First-principles data

## HoAsSe in Pnma, No. 62
r2SCAN+rVV10 results
shear modulus: 58 GPa
Young's modulus: 142 GPa

## ErRh3Zn2 in P-3m1, No. 164
r2SCAN meta-GGA results
shear modulus: 59 GPa
Young's modulus: 158 GPa

## ordered NbW2.5Mo2.5 in C2/m, No. 12
RPBE results
adsorption energy of CO by RPBE: -1.863 eV

## VZnAl2 in P4/mmm, No. 123
r2SCAN meta-GGA results
volume: 14.4 Å³/atom

## ordered Ga0.25Al0.75N in Pm, No. 6, Pt_{Ga} center
r2SCAN, against HSE06's band edges results
defect's donor level, below the conduction-band bottom: 3.23 eV
defect's acceptor level, above the valence-band top: 2.91 eV
defect's deepest level, from the nearer band edge: 2.02 eV

## Gd3BiO3 in C2/m
r2SCAN+rVV10 results
volume: 19.4 Å³/atom

## PtSe4 in P21/c, No. 14
r2SCAN+rVV10 results
volume: 22.8 Å³/atom

## HfTa5C6 in C2/m, No. 12, scandium dissolved at low concentration
r2SCAN meta-GGA results
heat of solution of Sc: -2.53 eV
heat of solution of Sc at saturation: -0.01 eV
change of volume by one atom of Sc: -0.8 Å³

## Mg2Ga2Ti2O9 in P-3c1, No. 165, no spin
HSE06 hybrid DFT results
formation energy: -2.65 eV/atom

## Zr5O2 in C2/c, No. 15, (100) facet
the study of adsorption in HSE06+D4 (starting from r2SCAN's structures) results
adsorption energy of H by HSE06+D4: -1.33 eV

## Ni6AlSi in Fm-3m, No. 225
r2SCAN meta-GGA results
density: 7.93 g/cm³
energy above competing phases: 10 meV/atom
cohesive energy: 4.94 eV/atom
states at Fermi level: 0.67 per eV per atom

## Ba2Ti5O9 in P4/mmm, (101) surface
r2SCAN meta-GGA results
surface energy: 1.24 J/m2

## BaSm5Al3Si9ON20 in P1, No. 1, F_{i} center
the study of a defect in HSE06 (with r2SCAN's lattice and size correction) results
remark: 4f levels left out
defect's donor level by HSE06, below the conduction-band bottom: 3.11 eV
defect's acceptor level by HSE06, above the valence-band top: 0.93 eV
defect's deepest level by HSE06, from the nearer band edge: 0.93 eV

## ThAlGe in Cmcm, No. 63
r2SCAN meta-GGA results
surface energy of the lowest termination of the easiest face: 1.03 J/m²

## Hf3GeN in Cmcm, No. 63, N_{i} center
r2SCAN meta-GGA results
binding energy of one added N atom: 0.91 eV
volume that one added N atom takes up: 9.1 Å³
change of the cell's net moment with one N atom added: 0.00 μB

## ordered In1.9375Ga0.0625O3 in R3, No. 146
r2SCANh results
computed band gap: 2.69 eV

## cubic Laves phase LaAl2, (210) facet
r2SCAN meta-GGA results
work function: 3.25 eV

## ZnV2O4 in I41/a, No. 88, (001) facet
r2SCAN+U results
adsorption energy of H2O on a metal or metalloid ion: -1.31 eV
adsorption energy of NH3 on a metal or metalloid ion: -1.30 eV
adsorption energy of H2O on a metal or metalloid ion less that of NH3: 0.00 eV

## MnFe5Co6 in Immm, No. 71
r2SCAN meta-GGA results
shear modulus: 124 GPa
Young's modulus: 308 GPa

## Sc3IrO6 in R-3
derived from HSE06, and from the study of doping limits (r2SCAN, against HSE06's band edges) results
span between the two doping limits: 2.74 eV

## Cd11Zn4NbTe16 in Fmm2, No. 42
r2SCAN+rVV10 results
bulk modulus: 44 GPa

## In2Ti2O7 in C2/m, No. 12
an optimally tuned hybrid (PBE-based) results
tuned share of exact exchange at short range: 23.1 %
spread of the Wannier function that it's tuned on: 1.07 Å²

## Cs4K2CuSi2O8 in P42/mnm, No. 136
r2SCAN meta-GGA results
density: 4.26 g/cm³
energy above competing phases: -8 meV/atom
cohesive energy: 4.54 eV/atom

## MnNiP2 in Pmc21, No. 26
r2SCAN+rVV10 results
bulk modulus: 106 GPa